Calculated properties

## m-ZrO$_2$, Si-Y pair ($\mathrm{Si_{Zr}}$–$\mathrm{Y_{Zr}}$), charge 0, spin 1/2, about C1 symmetry, nucleus: Zr with 7 O at 2.05 to 2.22 Å, 2.19 Å from the atom with the most spin
HSE06 hybrid DFT results
remark: a lower, rearranged state exists; the isotropic part lacks core polarization
axial ⁹¹Zr hyperfine coupling b (A∥ = a + 2b): -0.89 MHz